Formula & Case & Theory & Remark & log10 of the reaction rate per free site in s⁻¹ from the gas phase at 1 Torr and 25 °C & log10 of the reaction rate per free site in s⁻¹ from the gas phase at 1 Torr and 250 °C & log10 of the reaction rate per free site in s⁻¹ from the gas phase at 1 Torr and 600 °C & log₁₀[k(25 °C)/s⁻¹] for reaction from the adsorbed complex & log₁₀[k(250 °C)/s⁻¹] for reaction from the adsorbed complex & log₁₀[k(600 °C)/s⁻¹] for reaction from the adsorbed complex \\
\hline
slab of Si(100)-(2×1) with one NH$_2$ and one H bonded to every dimer, NH$_2$ lining one side of the row and H the other & etch step (*Si)2(*SiH)Si(NH2) + H2O(g) → (*Si)2(*SiH)Si(OH) + NH3(g) (H2O replacing NH2), 1.18 nm² supercell & transition-state theory on r²SCAN+rVV10 & this method missed its lab check on barriers & -5.4 & -2.5 & -1.0 & -3.6 & 2.7 & 6.0 \\